First-principles data

formula	space group	method	remark	formation energy [eV per atom]
Ti$_{8}$C$_{5}$	No. 166	PBEsol	doubtful: it includes the strain energy of another functional's geometry	-0.8